DFT results

At the r2SCAN+U level, cubic Mn<sub>7</sub>O<sub>12</sub> (Im-3) shows an avg. Bader charge (Mn) of 1.93 e and an avg. Bader charge (O) of -1.13 e.
At the r2SCAN level, Sr2MgCu3Sn4 (P-4m2) (remark: metallic, and in good metals electrons carry most of the heat) shows a Pugh's ratio B/G of 2.03, a speed of longitudinal sound waves of 3.98 km s⁻¹, a speed of sound (transverse waves) of 2.17 km s⁻¹, a Debye-averaged speed of sound of 2.42 km s⁻¹, a Debye temperature T<sub>D</sub> of 252 K and a minimum phonon thermal conductivity of 0.57 W/m·K.